Within PBEsol on HSE06 geometries, a Ge-vacancy complex in carbon (Fd-3m, cubic) (charge 0, spin 1, about D3d symmetry, nucleus: Ge with 6 C at 2.02 to 2.03 Å, part of the defect, 2.02 Å from the atom with the most spin) is found to have a quadrupole coupling eQVzz/h of ⁷³Ge of -15.3 MHz and a net spin on the atom (in its Voronoi cell) of 0.030 electrons.